PBEsol on r2SCAN geometries gives sodium replacing zinc at the intrinsic stacking fault on the (111) plane in ZnS in F-43m (charge state -1) (remark: not checked against measurements) a dopant segregation energy at the site closest to the fault plane, taken from the side of the polar fault with the lower dopant energy, negative values meaning segregation is favored of -0.037 eV.